## GeSi2Se6(2 0 -1) surface [C2/c, #15]
r2SCAN+rVV10 results
ionization potential: 6.11 eV

## Li8Nb2O9(1 1 1) surface [P-1, #2]
r2SCAN meta-GGA results
ionization potential: 5.40 eV

## Cu3TaSe2S2(1 1 0) surface [Cmm2, #35]
r2SCAN meta-GGA results
ionization potential: 4.73 eV

## ZnIn2SnSb4(1 0 2) surface [I-42m, #121]
r2SCAN+rVV10 results
ionization potential: 4.69 eV

## BiInO4(0 1 0) surface [Cmmm, #65]
r2SCAN+rVV10 results
ionization potential: 7.82 eV

## scheelite-type AgTcO4(1 1 2) surface
r2SCAN meta-GGA results
ionization potential: 7.27 eV

## Ba2In2O5(1 0 0) surface [P21/c, #14]
r2SCAN meta-GGA results
ionization potential: 5.81 eV

## wurtzite BP(10-10) surface
r2SCAN meta-GGA results
ionization potential: 5.05 eV

## Ca3GaAs3(1 0 0) surface [Pnma, #62]
r2SCAN meta-GGA results
ionization potential: 3.42 eV

## BaSrLaBiO6(1 -1 2) surface [P-1, #2]
r2SCAN+rVV10 results
ionization potential: 4.89 eV

## AgCd2AlSe4(1 0 1) surface [I-42m, #121]
r2SCAN meta-GGA results
ionization potential: 5.78 eV

## Ba24NiZr5O36(11-20) surface [P-3, #147], spin-restricted
r2SCAN meta-GGA results
ionization potential: 3.36 eV

## Na2CuTaSe4(0 0 1) surface [C2/c, #15]
r2SCAN meta-GGA results
ionization potential: 5.02 eV

## AgAlTe2 [I-42d], (110) surface
r2SCAN+rVV10 results
ionization potential: 5.63 eV

## hexagonal antiperovskite Ba3BiN(10-10) surface
r2SCAN meta-GGA results
ionization potential: 3.24 eV

## BeIn2Se4(1 0 3) surface [I-42m, #121]
r2SCAN+rVV10 results
ionization potential: 6.41 eV

## monoclinic WO3 [P21/c], (001) surface
r2SCAN+rVV10 results
ionization potential: 8.25 eV

## α-AgGaO2(01-12) surface
r2SCAN+rVV10 results
ionization potential: 5.50 eV

## Sc2In4O9(01-12) surface [P-3c1, #165]
r2SCAN meta-GGA results
ionization potential: 6.01 eV

## CoTeO3(0 0 1) surface [Pnma, #62]
r2SCAN+U+rVV10 results
ionization potential: 5.83 eV

## CaFe2I8(0001) surface [P-3m1, #164]
r2SCAN meta-GGA results
ionization potential: 6.49 eV

## Ca5Si2N6(1 1 -2) surface [C2/c, #15]
r2SCAN meta-GGA results
ionization potential: 3.16 eV

## TaON [C2/m], (110) surface
r2SCAN meta-GGA results
ionization potential: 6.64 eV

## Aurivillius-phase SrBi2Ta2O9(1 0 0) surface [Cmc21, #36]
r2SCAN meta-GGA results
ionization potential: 7.67 eV